First-principles data

compound  case  theory  remark  EB(Mg 2p3/2) (adsorbate-free surface E_vac = 0, calibrated to one experimental line) [eV]
bare MgO(100)  surface Mg atom (bonded to 5 O, and to F of the adsorbate; level with the adsorbate-free surface's top heavy atom; one of 2 alike) beside intact adsorbed BF3, coverage 0.71 per nm²  HSE06 ΔSCF on r2SCAN+rVV10 geometries  its lab check passed, but had no case like this; its calibration, in a metal, may not carry over  54.01